Computed values

Crystal	Space group	Case	Functional	Remark	Result
alpha-Al2O3	R-3c	C on O's site next to Y on Al's site, charge +1, spin 1/2, about C1 symmetry, nucleus: O with 4 Al at 1.84 to 1.99 Å, 2.49 Å from the atom with the most spin	DD-PBE0 on HSE06 geometries	a lower, rearranged state exists	isotropic ¹⁷O hyperfine constant A_iso -23.9 MHz; A_dip(¹⁷O) (A∥ = A_iso + 2A_dip) -9.94 MHz; ¹⁷O quadrupolar coupling constant CQ 2.55 MHz; net unpaired spin inside the atomic Voronoi polyhedron 0.057 electrons
low quartz (silicon dioxide)	-	defect pair of P incorporated on the Si sublattice and Ga incorporated on the Si sublattice (P_Si–Ga_Si), charge +1, spin 1/2, about C1 symmetry, nucleus: O with 1 Si at 1.69 Å and 1 Ga at 1.92 Å, with the most spin	DFT-HSE06	HSE06, which gave the structure, may spread the hole too far	isotropic ¹⁷O hyperfine constant A_iso -50.0 MHz; A_dip(¹⁷O) (A∥ = A_iso + 2A_dip) -124 MHz; ¹⁷O quadrupolar coupling constant CQ -13.0 MHz; η 0.66; net unpaired spin inside the atomic Voronoi polyhedron 0.819 electrons; spin-up minus spin-down s occupation in the atom's PAW sphere 0.012 electrons